Computed values

We ran DFT (PBEsol) on YInSe₃ in #11 and found that its orientationally averaged effective hole mass (harmonic average) is 0.400 m_0, its Hill-averaged shear modulus GH is 9.70 GPa, its Hill-averaged Young's modulus is 25.78 GPa, its Poisson's ratio νH in the Hill approximation is 0.329 and its longitudinal wave speed cL in a polycrystal is 2.766 km/s.
We ran DFT (r2SCAN) on Mg2Hg4Te3Se3 in P1 and found that its orientationally averaged effective hole mass (harmonic average) is 0.139 m_0, its Γ-point frequency of the computational cell's topmost phonon branch is 286.3 1/cm and its mixing enthalpy with respect to Imm2 MgHg₂Te₃ and Imm2 MgHg₂Se₃ is 22.38 meV/atom.
We ran DFT (LDA) on Ca2ZrO4 in Pbam and found that its orientationally averaged effective hole mass (harmonic average) is 1.614 m_0.
We ran DFT (r2SCAN) on Pb2MnTeO6 in Fm-3m (remark: not the ground state; doubtful) and found that its orientationally averaged effective hole mass (harmonic average) is 0.784 m_0.
We ran DFT (r2SCAN) on In₂S₂Te in #109 and found that its orientationally averaged effective hole mass (harmonic average) is 2.206 m_0.
We ran optB86b-vdW on TlRbBi2S4 in C2 and found that its orientationally averaged effective hole mass (harmonic average) is 0.622 m_0.
When Rb₂KNaPt₂C₄ in #8 is calculated with DFT (r2SCAN) (remark: doubtful), the orientationally averaged effective hole mass (harmonic average) is 0.486 m_0.
When ordered Mg₀.₅Zn₀.₅Se in #51 is calculated with HLE17 (remark: doubtful), the orientationally averaged effective hole mass (harmonic average) is 0.436 m_0.
We ran DFT (PBEsol) on LuAgSeTe in #166 and found that its orientationally averaged effective hole mass (harmonic average) is 0.639 m_0.
We ran r²SCAN+rVV10 on Ba₂SbAsO₆ in #225 and found that its orientationally averaged effective hole mass (harmonic average) is 0.573 m_0.
We ran r²SCAN+rVV10 on CsKLi4AsP in Pmm2 (remark: doubtful) and found that its orientationally averaged effective hole mass (harmonic average) is 0.508 m_0.
When InAlO₃ in #148 is calculated with TM, the orientationally averaged effective hole mass (harmonic average) is 2.047 m_0.